Calculated properties

According to PBEsol ΔSCF on r2SCAN+rVV10 geometries, a surface Al atom (bonded to 3 N, and to F of the adsorbate; 0.1 Å above the adsorbate-free surface's top heavy atom) beside reacted hexafluoroacetylacetone (enol) (split into C5H2F5O2 (on Al and N) and F (on Al)) on bare AlN(10-10) (coverage 1.08 per nm²) (remark: its lab check passed, but had no case like this; its calibration, in a metal, may not carry over; other products may be lower) has a core-level Al 2p3/2 binding energy (from the vacuum level of the adsorbate-free surface, calibrated to one measured line) of 77.41 eV.
According to HSE06 ΔSCF on r2SCAN+rVV10 geometries, an Al atom (in CH3AlCl; bonded to C and Cl, and to 2 Cl of the surface) of reacted AlMe2Cl (split into CH3AlCl2 (with Cl from the slab, on Cl) and CH3 (on Si)) on α-cristobalite SiO2(101) with 4.9 Cl per nm² (coverage 0.61 per nm²) (remark: its lab check passed, but had no case like this; its calibration, in a metal, may not carry over; other products may be lower) has a core-level Al 2p3/2 binding energy (from the vacuum level of the adsorbate-free surface, calibrated to one measured line) of 80.23 eV.
According to HSE06 ΔSCF on r2SCAN+rVV10 geometries, an Al atom (in C3H7AlO; bonded to O, and to 3 O of the surface) of the adsorbed product of the step O-H* + O-AlMe(OiPr)* → (O)2Al(OiPr)* + CH4 (earlier: AlMe2(OiPr) monomer binds at O-H and loses Me as CH4) on hydroxylated hexagonal La2O3(0001) (10.0 OH/nm²) (coverage 0.83 per nm²) (remark: its lab check passed, but had no case like this; one of several forms of this termination; the surface is metastable, as it has a lower form; its calibration, in a metal, may not carry over; the product may have lower forms; a little less sure, as it converged slowly) has a core-level Al 2p3/2 binding energy (from the vacuum level of the adsorbate-free surface, calibrated to one measured line) of 76.54 eV.
At the HSE06 ΔSCF on r2SCAN+rVV10 geometries level, a surface Al atom (bonded to 4 O, and to O of the adsorbate; 1.1 Å below the adsorbate-free surface's top heavy atom) beside intact adsorbed MeOH on bare, unpassivated amorphous Al2O3 (coverage 0.90 per nm²) (remark: one small patch, and a learned potential made the glass; its calibration, in a metal, may not carry over; at best metastable, as a reacted form is lower) shows a core-level Al 2p3/2 binding energy (from the vacuum level of the adsorbate-free surface, calibrated to one measured line) of 80.39 eV.